Relaxed structures from a DFT study of the reaction Ge-Se + HCl → Ge-Cl + H-Se of one molecule with one Ge-Se bond in amorphous GeSe

They can include metastable forms, forms that only their symmetry keeps from distorting, and reference structures, such as a clean host or a free molecule. Many lattices were held, and may come from another functional. Learned potentials proposed many of the starting structures, and made any amorphous part.

A cell of the film with the gas or its products, at a minimum along the reaction's path (1 Cl, 52 Ge, 1 H and 52 Se atoms), relaxed in r2SCAN+rVV10:
106
Lattice="14.1155 0.3093 -0.1191 0.3107 13.9028 0.3472 -0.1155 0.3459 13.9422" pbc="T T T"
Se 11.031 13.825 0.396
Ge 12.848 8.247 0.474
Ge 10.972 2.199 0.753
Ge 9.532 6.967 0.787
Se 4.199 5.095 0.918
Se 11.727 6.112 0.932
Se 0.436 10.812 0.895
Se 6.697 0.684 1.061
Se 0.833 7.161 1.441
Ge 5.319 11.526 1.489
Ge 13.265 2.242 1.623
Ge 7.215 3.423 1.87
Se 7.607 5.947 1.924
Ge 3.852 9.579 2.057
Ge 1.775 13.355 2.208
Se 0.236 3.926 2.332
Ge 9.758 12.667 2.329
Se 2.893 1.54 2.39
Se 9.365 8.763 2.356
Ge 1.435 9.263 2.432
Ge 11.641 9.385 2.375
Ge 9.468 2.645 2.59
Se 4.845 7.741 3.239
Ge 6.804 12.815 3.151
Se 11.792 11.573 3.257
Se 13.526 0.735 3.479
Ge 5.495 2.972 3.625
Ge 4.696 0.539 3.745
Se 9.691 0.6 3.756
Se 10.538 4.332 3.863
Se 3.133 11.88 3.879
Se 12.498 8.073 4.326
Se 3.794 4.499 4.367
Ge 2.321 2.603 4.561
Ge 0.48 9.015 4.737
Se 7.379 10.05 4.693
Ge 13.931 2.668 5.007
Se 7.2 3.51 5.208
Ge 5.532 8.624 5.331
Ge 11.334 2.932 5.709
Se 9.054 7.063 5.817
Se 14.096 11.28 5.844
Se 1.993 7.584 5.859
Ge 10.728 9.301 5.866
Ge 7.706 0.992 5.983
Se 3.8 1.139 6.024
Ge 2.25 11.701 6.057
Ge 6.684 6.849 6.684
Ge 3.959 10.027 6.742
Ge 7.586 10.841 6.904
Se 0.032 0.537 6.961
Ge 5.892 4.454 7.08
Se 12.102 5.005 7.074
Se 9.398 12.423 7.145
Se 5.485 11.845 7.335
Se 9.52 2.207 7.385
Se 2.305 4.82 7.662
Ge 9.96 5.961 7.766
Ge 2.657 13.53 7.768
Ge 0.818 6.796 7.985
Se 12 9.014 7.975
Ge 8.28 4.175 8.061
Se 6.477 0.644 8.311
Ge 8.197 9.297 8.744
Se 6.363 7.76 8.927
Ge 13.939 1.981 9.001
Ge 3.223 9.673 9.135
Ge 10.251 7.952 9.201
Ge 8.48 12.995 9.321
Ge 12.293 3.894 9.452
Se 1.031 10.808 9.525
Ge 5.474 2.693 9.797
Ge 12.152 12.539 9.76
Ge 2.009 4.141 9.882
Se 2.077 1.808 9.99
Se 2.446 7.638 10.129
Se 7.657 4.09 10.409
Se 8.156 10.932 10.501
Se 14.024 5.284 10.576
Se 10.146 14.068 10.618
Se 4.467 11.058 10.671
Se 13.639 14.174 10.885
Se 3.956 4.662 11.228
Ge 2.306 12.436 11.199
Ge 0.684 9.068 11.3
Se 5.535 0.817 11.405
Ge 10.866 7.017 11.443
Ge 12.426 9.004 11.883
Se 12.626 11.397 11.92
Ge 8.618 2.733 12.199
Ge 5.505 9.335 12.274
Se 8.779 7.789 12.495
Se 10.656 3.858 12.722
Ge 1.756 10.608 12.931
Ge 8.731 14.054 12.858
Ge 3.203 3.759 13.423
Se 6.723 3.851 13.431
Ge 4.608 1.478 13.519
Cl 10.015 11.087 13.577
Se 0.187 1.626 13.702
Ge 0.65 4.098 13.741
Ge 6.074 6.352 13.679
Se 3.455 8.965 13.697
Se 6.634 10.943 13.801
H 8.77 10.832 13.962
Se 3.613 13.25 14.178

A cell of the film after the reaction (1 Cl, 52 Ge, 1 H and 52 Se atoms), relaxed in r2SCAN+rVV10:
106
Lattice="14.1155 0.3093 -0.1191 0.3107 13.9028 0.3472 -0.1155 0.3459 13.9422" pbc="T T T"
Se 10.983 13.732 0.426
Ge 12.856 8.276 0.469
Ge 10.991 2.129 0.73
Se 4.278 5.175 0.791
Se 11.634 6.184 0.819
Se 0.478 10.839 0.921
Se 6.74 0.753 1.095
Se 7.593 6.345 1.411
Se 0.846 7.175 1.438
Ge 5.35 11.596 1.527
Ge 13.275 2.224 1.634
Ge 7.256 3.763 1.788
Ge 3.899 9.629 2.114
H 8.904 9.801 2.233
Se 0.17 3.963 2.286
Ge 1.826 13.356 2.272
Se 2.89 1.601 2.392
Ge 1.48 9.271 2.442
Ge 11.745 9.432 2.426
Ge 9.758 12.679 2.413
Ge 9.469 2.771 2.504
Se 9.551 8.647 2.896
Ge 6.79 12.898 3.189
Se 4.853 7.754 3.285
Se 11.877 11.646 3.282
Se 13.562 0.762 3.519
Ge 5.536 3.144 3.541
Ge 4.755 0.699 3.71
Se 9.677 0.723 3.72
Se 10.615 4.395 3.796
Se 3.215 11.902 3.936
Se 3.791 4.602 4.31
Se 12.588 8.124 4.344
Ge 2.36 2.675 4.571
Se 7.258 10.092 4.748
Ge 0.554 9.068 4.768
Ge 13.968 2.693 5.045
Se 7.245 3.619 5.142
Ge 5.478 8.615 5.412
Ge 11.364 2.961 5.642
Ge 10.741 9.423 5.728
Se 8.996 7.092 5.828
Se 14.148 11.345 5.846
Ge 7.726 1.061 5.873
Se 2.001 7.608 5.93
Se 3.85 1.232 6.012
Ge 2.3 11.746 6.104
Ge 6.677 6.86 6.739
Ge 3.933 10.018 6.838
Se 0.075 0.56 6.988
Se 12.12 5.006 7.046
Ge 7.57 10.846 6.956
Ge 5.928 4.452 7.072
Se 9.366 12.467 7.105
Se 9.539 2.223 7.298
Se 5.462 11.822 7.447
Se 2.331 4.844 7.673
Ge 9.991 6.002 7.741
Se 12.095 9.165 7.818
Ge 2.732 13.605 7.78
Ge 8.316 4.187 8.038
Ge 0.755 6.764 7.998
Se 6.461 0.619 8.231
Ge 8.288 9.314 8.779
Se 6.441 7.784 8.983
Ge 13.909 1.931 9.074
Ge 10.446 8.037 9.063
Ge 3.196 9.687 9.242
Ge 8.489 13.029 9.303
Ge 12.283 3.903 9.445
Se 1.064 10.926 9.597
Ge 5.455 2.512 9.711
Ge 2.013 4.11 9.873
Ge 12.016 12.509 9.909
Se 2.055 1.782 10.043
Se 2.291 7.672 10.223
Se 7.605 3.854 10.322
Se 14.038 5.285 10.543
Se 8.221 10.977 10.525
Se 10.101 14.179 10.597
Se 4.508 11.075 10.749
Se 13.621 14.102 10.945
Ge 11.261 6.944 11.102
Se 3.956 4.647 11.19
Ge 0.631 9.166 11.338
Ge 2.395 12.472 11.333
Se 5.545 0.713 11.414
Se 8.858 6.796 11.736
Ge 12.36 9.098 11.928
Ge 8.631 2.657 12.188
Se 12.091 11.449 12.16
Ge 5.657 9.479 12.407
Se 10.722 3.715 12.657
Ge 8.674 14.016 12.859
Ge 1.816 10.61 12.986
Ge 5.99 6.316 13.238
Ge 3.213 3.786 13.384
Se 6.748 3.82 13.374
Ge 4.657 1.504 13.516
Cl 9.662 9.469 13.603
Se 0.219 1.604 13.729
Ge 0.65 4.08 13.725
Se 3.545 9.021 13.734
Ge 9.431 7.261 13.941
Se 6.792 11.022 13.987
Se 3.631 13.291 14.213

A cell of the film with the gas or its products, at a minimum along the reaction's path (1 Cl, 52 Ge, 1 H and 52 Se atoms), relaxed in r2SCAN+rVV10:
106
Lattice="14.0335 0.3894 -0.0384 0.3853 14.0946 -0.0545 -0.0326 -0.0548 14.224" pbc="T T T"
Ge 6.959 4.59 -0.012
Ge 5.982 0.837 0.141
Se 0.475 7.704 0.136
Ge 8.54 1.08 0.199
Se 12.143 5.291 0.242
Ge 0.41 5.387 0.44
Ge 4.141 8.059 1.027
Se 8.855 5.896 1.081
Se 8.414 11.857 1.061
Ge 2.934 2.305 1.342
Se 6.561 8.323 1.476
Ge 4.247 11.879 1.465
Ge 10.532 11.061 1.896
Ge 6.488 10.703 2.062
Se 12.982 1.802 2.179
Se 4.825 0.921 2.346
Se 0.387 10.5 2.387
Se 8.181 2.095 2.528
Se 4.95 4.723 2.502
Ge 0.59 8.164 2.529
Ge 9.394 4.159 2.551
Se 1.26 4.728 2.555
Se 10.481 8.946 2.997
Ge 1.261 1.398 3.143
Ge 2.947 7.832 3.122
Ge 11.739 3.55 3.228
Se 11.36 12.824 3.222
Se 2.048 13.189 3.473
Ge 5.912 2.786 3.768
Ge 7.705 7.917 3.79
Se 3.588 10.009 3.844
Ge 13.326 5.345 3.925
Ge 3.887 5.916 4.342
Ge 13.007 11.366 4.254
Se 7.3 10.441 4.382
Ge 13.367 7.767 4.505
Se 8.549 4.981 4.641
Se 11.294 2.203 5.119
Ge 11.569 9.431 5.197
Se 5.705 7.173 5.438
Ge 0.729 12.492 5.364
Se 7.192 14.195 5.39
Ge 1.177 1.826 5.561
Ge 5.199 9.611 5.577
Ge 9.415 3.272 6.046
Se 0.209 4.067 6.029
Se 1.149 7.558 6.121
Se 3.365 1.762 6.414
Ge 2.351 5.441 6.445
Ge 9.834 11.473 6.407
Se 2.245 11.161 6.623
Se 13.886 0.663 6.815
Ge 5.817 12.699 6.817
Ge 8.102 1.345 6.943
Se 10.493 14.028 7.029
Se 8.784 7.992 7.114
Se 6.44 4.831 7.798
Se 10.342 4.444 7.903
Se 7.81 11.528 7.931
Ge 4.488 9.087 8.077
Ge 8.509 5.894 8.206
Se 13.32 10.975 8.209
Ge 7.106 9.229 8.456
Ge 2.535 12.467 8.614
Ge 11.015 11.147 8.677
Ge 2.849 0.977 8.758
Ge 3.628 6.018 8.883
Se 5.604 14.072 9.006
Ge 7.051 1.539 9.219
Se 0.431 3.524 9.343
Ge 10.742 13.522 9.378
Se 4.115 10.883 9.65
Se 3.815 3.729 9.898
Ge 0.435 11.943 9.916
Ge 6.186 3.788 10.006
Se 1.591 6.93 10.255
Ge 12.918 14.184 10.29
Se 10.759 9.594 10.497
Se 8.874 6.306 10.566
Se 5.424 7.271 10.569
Ge 8.473 8.777 10.594
Se 8.642 0.527 10.729
Ge 13.479 2.315 10.719
H 7.845 12.811 10.845
Ge 0.284 5.135 11.127
Cl 7.195 11.675 11.124
Se 11.399 3.439 11.371
Ge 6.741 5.58 11.754
Ge 3.397 8.071 11.921
Ge 11.877 5.857 11.978
Se 0.695 10.845 12.004
Ge 3.375 0.21 12.201
Se 12.08 14.041 12.543
Ge 9.677 11.061 12.67
Se 4.769 2.216 12.848
Se 8.347 8.929 12.928
Se 8.468 3.022 13.04
Se 1.636 4.047 12.999
Ge 0.159 2.024 13.136
Se 5.325 12.827 13.519
Se 3.977 6.317 13.62
Ge 13.54 12.407 13.817
Ge 11.767 2.614 13.869
Se 1.643 0.364 14.096
Se 3.538 10.006 14.146
Se 11.71 10.455 14.123

A cell of the film after the reaction (1 Cl, 52 Ge, 1 H and 52 Se atoms), relaxed in r2SCAN+rVV10:
106
Lattice="14.0335 0.3894 -0.0384 0.3853 14.0946 -0.0545 -0.0326 -0.0548 14.224" pbc="T T T"
Se 3.456 9.907 -0.011
Ge 5.88 0.571 0.134
Se 0.482 7.613 0.152
Se 12.2 5.203 0.316
Ge 0.462 5.307 0.513
Se 8.905 5.657 0.838
Ge 4.147 7.933 1.075
Se 8.383 11.74 1.054
Ge 2.959 2.197 1.354
Se 6.565 8.236 1.448
Ge 4.17 11.779 1.433
Ge 10.524 10.961 1.855
Ge 6.43 10.619 2.047
Se 12.982 1.747 2.201
Se 4.796 0.759 2.35
Se 8.118 2.032 2.415
Se 0.375 10.436 2.371
Ge 9.34 4.034 2.491
Se 4.978 4.64 2.504
Ge 0.591 8.105 2.538
Se 1.287 4.646 2.63
Se 10.479 8.866 2.996
Ge 1.268 1.338 3.179
Ge 11.709 3.513 3.205
Ge 2.936 7.73 3.161
Se 11.332 12.729 3.191
Se 2.03 13.127 3.514
Ge 6.003 2.678 3.739
Ge 7.703 7.891 3.794
Ge 13.316 5.279 3.95
Se 3.553 9.926 3.852
Ge 12.991 11.294 4.237
Ge 3.896 5.81 4.357
Se 7.261 10.389 4.369
Ge 13.358 7.705 4.506
Se 8.561 4.992 4.551
Se 11.278 2.174 5.101
Ge 11.567 9.367 5.201
Se 5.705 7.138 5.41
Ge 0.7 12.422 5.391
Se 7.066 14.022 5.354
Ge 1.166 1.761 5.605
Ge 5.166 9.557 5.575
Ge 9.37 3.247 5.963
Se 0.186 4.001 6.066
Se 1.153 7.489 6.114
Se 3.357 1.719 6.466
Ge 2.336 5.371 6.479
Ge 9.665 11.354 6.545
Se 2.241 11.102 6.648
Se 13.861 0.597 6.843
Ge 8.051 1.245 6.751
Se 10.438 13.852 6.781
Se 8.819 8.045 7.035
Ge 5.79 12.647 7.018
Se 6.469 4.948 7.712
Se 10.355 4.478 7.771
Ge 4.507 9.047 8.064
Ge 8.568 5.951 8.15
Se 13.305 10.961 8.215
Se 7.77 11.559 8.259
Ge 7.093 9.206 8.397
Ge 2.597 12.422 8.626
Ge 11.011 11.193 8.71
Ge 2.895 0.944 8.82
Ge 3.633 6.003 8.903
Ge 7.11 1.585 9.021
Se 5.681 14.077 9.144
Ge 10.83 13.662 9.19
Se 0.49 3.527 9.406
Se 4.24 10.872 9.644
Ge 6.243 3.796 9.827
Se 3.879 3.716 9.9
Ge 0.492 11.901 9.916
Se 9.194 1.356 10.135
Ge 12.999 14.173 10.209
Se 1.626 6.906 10.308
Se 8.913 6.334 10.543
Ge 8.389 8.794 10.508
Se 10.719 9.546 10.461
Se 5.461 7.215 10.562
Ge 13.484 2.313 10.727
Ge 0.336 5.118 11.202
Se 11.449 3.5 11.418
Ge 6.789 5.491 11.656
Ge 3.465 8.041 11.946
Se 0.705 10.816 12.009
Cl 7.942 13.439 12.011
Ge 11.956 5.877 12.075
Ge 3.656 14.133 12.15
H 7.134 2.299 12.174
Se 12.073 14.001 12.439
Ge 9.74 11.13 12.472
Se 7.914 9.382 12.687
Se 4.671 2.033 12.895
Se 8.311 2.772 12.948
Ge 0.173 1.951 13.132
Se 1.659 3.96 13.062
Se 5.187 12.576 13.451
Se 4.012 6.247 13.609
Ge 13.46 12.352 13.785
Ge 11.846 2.555 13.938
Ge 8.38 0.384 14.036
Se 1.591 0.271 14.133
Se 11.671 10.35 14.071
Ge 6.818 4.455 14.175

A cell of the film with the gas or its products, at a minimum along the reaction's path (1 Cl, 52 Ge, 1 H and 52 Se atoms), relaxed in r2SCAN+rVV10:
106
Lattice="14.0916 0.0484 0.2731 0.0524 14.2498 0.4409 0.2779 0.4466 14.1601" pbc="T T T"
Se 6.014 2.25 0.328
Se 13.498 0.597 0.409
Se 2.841 1.485 0.405
Se 10.726 6.443 0.449
Ge 0.743 6.433 0.746
Ge 0.679 2.454 0.844
Ge 3.238 6.878 0.867
Se 8.566 13.663 0.989
Ge 8.041 3.434 1.164
Se 2.026 10.858 1.382
Se 11.414 3.399 1.714
Ge 8.752 1.191 2.046
Ge 3.297 9.004 2.249
Ge 4.497 1.598 2.423
Ge 8.505 11.747 2.529
Se 3.624 5.287 2.734
Ge 6.016 6.449 2.713
Se 5.537 9.794 2.664
Se 4.504 13.368 2.778
Ge 13.153 6.61 2.892
Se 12.684 8.944 2.936
Ge 10.942 1.51 3.136
Se 0.516 2.696 3.205
Se 0.723 13.211 3.193
Se 7.388 4.348 3.417
Se 8.874 8.014 3.353
Ge 11.506 4.893 3.543
Ge 13.247 0.704 3.762
Ge 6.579 12.911 3.826
Se 7.324 0.885 4.025
Se 10.348 12.608 4.043
Ge 9.269 5.792 4.121
Se 2.309 8.536 4.477
Se 0.234 5.975 4.704
Ge 5.779 9.352 5.012
Ge 3.231 6.198 5.142
Se 5.759 6.843 5.184
Se 3.169 0.825 5.255
Ge 12.078 8.969 5.263
Ge 8.278 9.289 5.338
Se 10.34 2.144 5.358
Ge 12.798 3.955 5.495
Ge 10.303 10.727 5.538
Ge 1.386 13.37 5.477
Se 13.821 10.465 6.048
Se 13.439 0.29 6.109
Se 6.245 12.235 6.137
Ge 3.63 9.705 6.223
Ge 9.12 14.174 6.162
Ge 9.076 5.83 6.567
Ge 1.681 2.306 6.82
Ge 13.071 7.233 6.897
Ge 2.573 11.841 7.052
Se 11.396 5.324 7.208
Ge 4.408 13.522 7.206
Se 8.826 8.076 7.316
Se 10.536 11.66 7.741
Se 3.706 3.601 7.788
Ge 7.626 4.142 7.794
Se 7.285 0.737 7.885
Ge 1.803 6.985 8.105
Se 3.993 8.296 8.065
Ge 12.822 10.952 8.145
Se 1.596 0.499 8.584
Se 10.925 0.483 8.759
Ge 0.972 11.35 8.908
Se 13.504 3.6 9.16
Se 6.644 5.779 9.441
Ge 0.796 8.906 9.421
Se 12.462 8.941 9.415
Ge 5.036 14.508 9.444
Ge 9.513 3.914 9.451
Ge 8.716 0.54 9.696
Ge 11.491 2.555 9.783
Se 5.308 12.036 9.835
Ge 2.793 3.851 9.925
Ge 0.951 2.169 10.128
Se 1.902 5.978 10.359
Se 10.357 5.897 10.527
Ge 8.793 9.692 10.478
Ge 8.332 7.157 10.731
Se 8.352 2.523 11.178
Ge 0.822 12.044 11.319
Se 4.453 2.942 11.425
Ge 6.551 4.333 11.537
Se 8.79 12.931 11.595
Cl 4.788 6.778 11.839
Ge 1.201 9.614 11.812
Ge 6.569 12.06 11.8
Se 12.864 13.167 12.106
Ge 13.582 1.127 12.177
Se 11.576 2.339 12.152
Se 7.018 9.786 12.232
Se 10.603 9.571 12.302
Se 3.536 9.705 12.306
Se 2.479 13.434 12.277
Ge 12.15 7.531 12.455
Se 7.81 6.671 13.139
H 4.482 7.007 13.133
Ge 9.739 5.036 13.423
Se 0.758 4.809 13.576
Ge 3.536 11.746 13.552
Ge 4.212 4.046 13.781
Se 13.974 8.759 13.941
Se 5.653 12.809 13.876
Ge 9.089 8.719 14.155

A cell of the film with the gas or its products, at a minimum along the reaction's path (1 Cl, 52 Ge, 1 H and 52 Se atoms), relaxed in r2SCAN+rVV10:
106
Lattice="14.0916 0.0484 0.2731 0.0524 14.2498 0.4409 0.2779 0.4466 14.1601" pbc="T T T"
Se 6.032 2.295 0.33
Se 13.537 0.599 0.408
Se 2.872 1.517 0.423
Se 10.679 6.469 0.45
Ge 0.807 6.46 0.75
Ge 0.702 2.468 0.848
Ge 3.346 6.861 0.806
Se 8.59 13.675 1.005
Ge 8.063 3.458 1.168
Se 2.047 10.87 1.424
Se 11.431 3.414 1.707
Ge 8.774 1.211 2.051
Ge 3.315 8.982 2.26
Ge 4.534 1.624 2.434
Ge 8.536 11.769 2.561
Ge 6 6.445 2.729
Se 5.547 9.818 2.694
Se 3.631 5.286 2.764
Se 4.544 13.393 2.773
Ge 13.193 6.628 2.879
Se 12.717 8.961 2.944
Ge 10.964 1.529 3.139
Se 0.536 2.702 3.21
Se 0.735 13.215 3.192
Se 8.911 8.054 3.347
Se 7.428 4.373 3.42
Ge 11.539 4.915 3.529
Ge 13.266 0.715 3.764
Ge 6.606 12.935 3.842
Se 7.354 0.909 4.04
Ge 9.311 5.832 4.1
Se 10.379 12.631 4.071
Se 2.344 8.524 4.519
Se 0.265 5.979 4.697
Ge 5.805 9.352 5.026
Se 3.191 0.82 5.241
Ge 3.253 6.185 5.158
Se 5.786 6.845 5.204
Ge 12.112 8.983 5.268
Ge 8.305 9.305 5.343
Se 10.374 2.158 5.367
Ge 12.824 3.961 5.48
Ge 1.402 13.365 5.475
Ge 10.333 10.739 5.556
Se 13.462 0.298 6.111
Se 13.851 10.481 6.059
Se 6.267 12.249 6.146
Ge 3.663 9.708 6.244
Ge 9.149 14.193 6.176
Ge 9.132 5.844 6.546
Ge 1.716 2.29 6.808
Ge 13.116 7.242 6.886
Ge 2.598 11.847 7.057
Se 11.445 5.34 7.199
Ge 4.429 13.532 7.207
Se 8.872 8.083 7.312
Ge 7.697 4.12 7.724
Se 3.754 3.566 7.792
Se 10.571 11.669 7.761
Se 7.292 0.723 7.904
Ge 1.873 7.034 8.102
Se 4.046 8.333 8.121
Ge 12.854 10.954 8.159
Se 1.62 0.474 8.57
Se 10.94 0.489 8.779
Ge 1.002 11.36 8.919
Se 13.53 3.576 9.127
Se 6.667 5.733 9.338
Ge 9.533 3.92 9.434
Ge 0.835 8.921 9.447
Se 12.504 8.94 9.427
Ge 5.035 14.523 9.45
Ge 8.727 0.547 9.713
Ge 11.507 2.568 9.787
Se 5.278 12.047 9.846
Ge 2.824 3.76 9.92
Ge 0.949 2.136 10.105
Se 1.939 5.926 10.37
Ge 8.794 9.699 10.425
Se 10.362 5.916 10.489
Ge 8.323 7.155 10.655
H 3.65 6.483 11.126
Se 8.37 2.54 11.167
Ge 0.846 12.054 11.33
Se 4.473 2.939 11.453
Ge 6.556 4.362 11.475
Se 8.789 12.93 11.606
Cl 4.829 6.782 11.798
Ge 1.217 9.626 11.841
Ge 6.565 12.061 11.795
Se 12.882 13.175 12.109
Ge 13.597 1.132 12.184
Se 11.613 2.377 12.157
Se 7.003 9.772 12.166
Se 10.584 9.563 12.269
Se 2.499 13.436 12.301
Se 3.542 9.683 12.379
Ge 12.136 7.529 12.471
Se 7.777 6.682 13.075
Ge 9.719 5.062 13.412
Se 0.764 4.823 13.591
Ge 3.543 11.748 13.591
Ge 4.226 4.096 13.799
Se 13.974 8.76 13.945
Se 5.676 12.791 13.888
Ge 9.019 8.747 14.095

A cell of the film with the gas or its products, at a minimum along the reaction's path (1 Cl, 52 Ge, 1 H and 52 Se atoms), relaxed in r2SCAN+rVV10:
106
Lattice="14.0916 0.0484 0.2731 0.0524 14.2498 0.4409 0.2779 0.4466 14.1601" pbc="T T T"
Se 2.805 1.575 0.337
Se 5.99 2.228 0.345
Se 13.495 0.591 0.394
Se 10.577 6.343 0.54
Ge 0.623 2.466 0.835
Ge 0.653 6.333 0.898
Se 2.271 10.583 0.894
Se 8.641 13.612 0.915
Ge 3.21 6.419 1.047
Ge 7.99 3.391 1.264
Se 11.355 3.358 1.77
Ge 8.755 1.116 2.011
Ge 3.397 8.773 2.167
Ge 4.436 1.519 2.376
Ge 8.529 11.653 2.406
Se 4.459 13.285 2.604
Se 5.563 9.689 2.67
Ge 5.786 6.192 2.896
Ge 13.081 6.5 3.04
Ge 10.938 1.398 3.102
Se 12.629 8.831 3.063
Se 0.485 2.568 3.206
Se 3.495 4.988 3.17
Se 0.749 13.023 3.15
Se 8.845 7.944 3.428
Se 7.335 4.215 3.554
Ge 13.252 0.54 3.671
Ge 11.419 4.791 3.652
Ge 6.534 12.801 3.656
Se 7.29 0.752 3.94
Se 10.346 12.46 3.979
Ge 9.189 5.726 4.203
Se 2.292 8.507 4.45
Se 0.16 5.874 4.859
Ge 5.745 9.294 5.032
Se 3.132 0.7 5.184
Se 10.328 1.944 5.331
Se 5.698 6.781 5.33
Ge 3.152 6.21 5.393
Ge 12.046 8.881 5.388
Ge 8.24 9.239 5.396
Ge 1.362 13.225 5.449
Ge 12.698 3.815 5.595
Ge 10.288 10.658 5.583
Se 6.212 12.165 5.994
Ge 9.056 13.995 6.082
Ge 3.575 9.688 6.203
Se 13.839 10.308 6.182
Se 13.459 14.399 6.464
Ge 8.94 5.804 6.635
Ge 1.671 2.212 6.721
Ge 12.972 7.111 7.017
Ge 2.539 11.793 7.122
Ge 4.42 13.449 7.142
Se 11.255 5.226 7.253
Se 8.775 8.052 7.393
Se 3.778 3.413 7.615
Se 7.516 0.951 7.77
Se 10.545 11.649 7.77
Ge 7.475 4.204 7.975
Se 3.998 8.349 8.118
Ge 12.803 10.88 8.243
Ge 1.926 6.923 8.292
Se 1.498 0.472 8.535
Se 11.14 0.673 8.729
Ge 0.935 11.306 9.038
Se 13.606 3.782 9.216
Ge 5.338 14.461 9.281
Ge 9.506 4.002 9.504
Ge 0.821 8.849 9.544
Se 6.188 12.108 9.466
Ge 8.925 0.623 9.628
Se 12.486 8.884 9.561
Se 6.533 5.857 9.663
Ge 11.567 2.747 9.81
Ge 3 3.685 9.81
Ge 0.999 2.195 10.074
Se 2.632 5.892 10.45
Se 10.29 5.953 10.645
Ge 8.898 9.672 10.573
Ge 8.257 7.202 10.858
Se 3.663 10.731 11.101
Se 8.426 2.499 11.221
Se 4.588 2.68 11.327
H 4.547 9.577 11.365
Ge 0.751 11.995 11.51
Se 9.16 13.022 11.544
Ge 6.565 4.214 11.608
Ge 6.941 12.188 11.683
Ge 1.35 9.449 11.956
Se 12.824 13.251 12.126
Ge 13.599 1.198 12.17
Se 11.645 2.488 12.175
Se 7.108 9.93 12.314
Se 2.354 13.591 12.329
Se 10.618 9.515 12.461
Ge 12.141 7.456 12.614
Cl 3.065 8.049 12.828
Se 7.576 6.732 13.206
Ge 3.785 11.947 13.23
Ge 9.504 5.046 13.472
Ge 4.293 4.041 13.601
Se 0.587 4.816 13.612
Se 5.824 13.115 13.579
Se 13.922 8.676 14.104
Ge 9.048 8.677 14.285

A cell of the film after the reaction (1 Cl, 52 Ge, 1 H and 52 Se atoms), relaxed in r2SCAN+rVV10:
106
Lattice="14.0916 0.0484 0.2731 0.0524 14.2498 0.4409 0.2779 0.4466 14.1601" pbc="T T T"
Se 2.812 1.599 0.327
Se 5.991 2.237 0.329
Se 13.51 0.596 0.384
Se 10.548 6.354 0.538
Ge 0.625 2.477 0.826
Ge 0.646 6.329 0.902
Se 2.243 10.578 0.908
Se 8.63 13.603 0.906
Ge 3.201 6.416 1.047
Ge 7.997 3.396 1.247
Se 11.35 3.363 1.757
Ge 8.753 1.114 1.994
Ge 3.385 8.765 2.17
Ge 4.443 1.539 2.364
Ge 8.506 11.649 2.404
Se 4.45 13.301 2.608
Se 5.551 9.685 2.659
Ge 5.772 6.187 2.882
Ge 13.077 6.494 3.04
Ge 10.937 1.4 3.086
Se 12.628 8.826 3.065
Se 0.75 13.031 3.139
Se 0.483 2.575 3.197
Se 3.488 4.985 3.17
Se 8.841 7.948 3.411
Se 7.335 4.219 3.538
Ge 11.413 4.787 3.644
Ge 13.252 0.546 3.659
Ge 6.524 12.81 3.655
Se 7.29 0.76 3.928
Se 10.342 12.454 3.959
Ge 9.186 5.73 4.186
Se 2.285 8.499 4.44
Se 0.163 5.865 4.852
Ge 5.743 9.294 5.021
Se 3.126 0.711 5.17
Se 10.328 1.945 5.315
Se 5.696 6.78 5.316
Ge 3.153 6.206 5.398
Ge 12.049 8.881 5.388
Ge 8.241 9.238 5.381
Ge 1.361 13.231 5.438
Ge 12.697 3.812 5.585
Ge 10.289 10.66 5.574
Se 6.205 12.171 5.992
Ge 9.058 13.997 6.061
Ge 3.571 9.687 6.186
Se 13.846 10.311 6.171
Se 13.458 14.405 6.453
Ge 8.946 5.804 6.619
Ge 1.669 2.221 6.711
Ge 12.986 7.109 7.009
Ge 2.543 11.795 7.104
Ge 4.415 13.467 7.131
Se 11.259 5.23 7.243
Se 8.776 8.051 7.379
Se 3.771 3.441 7.595
Se 7.52 0.944 7.75
Se 10.558 11.67 7.752
Ge 7.483 4.202 7.958
Se 3.982 8.348 8.098
Ge 12.811 10.883 8.231
Ge 1.915 6.916 8.287
Se 1.508 0.481 8.528
Se 11.136 0.678 8.728
Ge 0.949 11.293 9.025
Se 13.61 3.787 9.205
Ge 5.321 14.525 9.26
Ge 9.513 4.012 9.491
Ge 0.807 8.836 9.54
Se 12.473 8.894 9.544
Se 6.085 12.152 9.512
Ge 8.916 0.636 9.619
Se 6.537 5.866 9.632
Ge 11.57 2.754 9.807
Ge 3.006 3.699 9.797
Ge 1.007 2.207 10.065
Se 2.646 5.904 10.444
H 3.56 11.621 10.44
Se 10.29 5.968 10.63
Ge 8.916 9.695 10.555
Ge 8.257 7.222 10.829
Se 8.424 2.516 11.209
Se 4.595 2.691 11.312
Se 3.754 10.403 11.257
Ge 0.768 11.995 11.489
Se 9.134 13.032 11.53
Ge 6.565 4.237 11.582
Ge 6.915 12.202 11.704
Ge 1.292 9.447 11.956
Se 12.844 13.254 12.116
Ge 13.61 1.204 12.16
Se 11.654 2.496 12.171
Se 7.127 9.936 12.286
Se 2.378 13.571 12.32
Se 10.628 9.517 12.45
Ge 12.136 7.447 12.633
Cl 3.034 8.046 12.854
Se 7.566 6.749 13.177
Ge 3.764 11.903 13.239
Ge 9.49 5.066 13.451
Ge 4.306 4.06 13.584
Se 0.574 4.826 13.605
Se 5.802 13.072 13.628
Se 13.898 8.676 14.129
Ge 9.016 8.717 14.248
